Simulation summary

compound & symmetry & method & remark & calculated band gap [eV] \\
\hline
Hf2Fe2BeSiH2 & C2/m & DFT-PBEsol & - & 0.00 \\
ScTm$_{3}$S$_{6}$ & Ia-3, no. 206 & DFT-HSE06 & 4f levels left out & 3.10 \\
In$_{2}$Ni$_{2}$O$_{5}$ & P-1, no. 2 & r2SCAN+U & - & 1.71 \\
MoLaN$_{3}$ & P31c, no. 159 & DD-RSH-CAM with spin-orbit coupling & - & 2.39 \\
TiHf$_{5}$Th$_{10}$O$_{32}$ & P2, no. 3 & DFT-HSE06 & - & 5.14 \\
C$_{28}$H$_{2}$O$_{2}$N$_{28}$S$_{12}$ & P-1, no. 2 & HSE06+D3 & - & 0.00 \\
Cr$_{6}$Ti$_{5}$HfGe$_{6}$ & Amm2, no. 38 & DFT-r2SCAN & - & 0.00 \\
CaC2-type BaC$_{2}$ & - & DD-r2SCANH with spin-orbit coupling & - & 4.18 \\
SnCuTi$_{2}$ & I4/mmm, no. 139 & DFT-r2SCAN & - & 0.00 \\
SnTiY$_{2}$O$_{6}$ & P2$_{1}$/m, no. 11 & r2SCAN+rVV10 & - & 1.37 \\
PdFe$_{2}$Se$_{3}$ & Cmme, no. 67 & r2SCAN+rVV10 & - & 0.00 \\
Mo$_{2}$La$_{2}$O$_{9}$ & P1, no. 1 & DFT-HSE06 & - & 4.15 \\
Mg3MnScN4 & P21/m & DFT-r2SCAN & - & 0.00 \\
Li2MnSiO4 & Pc & DFT-HSE06 & - & 4.79 \\
Pt$_{3}$NbSi & I4/mmm, no. 139 & DFT-r2SCAN & - & 0.00 \\
MgScCCl & P6$_{3}$mc, no. 186 & DFT-HSE06 & - & 3.10 \\
CuRbS & Cmcm, no. 63 & DFT-HSE06 & - & 2.68 \\
YCu3Sb3 & P63/mmc & r2SCAN+rVV10 & - & 0.00 \\
Au$_{2}$P$_{2}$S$_{6}$ & R-3m, no. 166 & DFT-HSE06 & - & 1.97 \\
Hf$_{6}$PbSr$_{2}$O$_{16}$ & R-3, no. 148 & DFT-HSE06 & - & 4.71 \\
YLaO$_{3}$ & Cm, no. 8 & DFT-HSE06 & - & 5.09 \\
Ta$_{2}$Cd$_{4}$O$_{9}$ & P-3c1, no. 165 & DFT-HSE06 & - & 3.88 \\
ZnAg$_{4}$S$_{3}$ & Pm, no. 6 & r2SCAN+rVV10 & - & 1.03 \\
Ni$_{4}$CuSe$_{5}$ & I4/mmm, no. 139 & r2SCAN+rVV10 & - & 0.00 \\